Calculated properties

## bare Ge(100) in the p(2×2) buckled-dimer reconstruction, C atom (in C4H10Al; bonded to 3 H and C; one of 2 alike) of reacted AlEt3 (split into C4H10Al (on Ge) and C2H5 (on Ge)), θ = 0.78 nm⁻²
HSE06 ΔSCF on r2SCAN+rVV10 geometries results
remark: not checked against measurements; other products may be lower
carbon 1s core-electron binding energy shift (ΔCEBE) relative to the C site bonded to 3 H and one C in gaseous Al(C2H5)3: -1.01 eV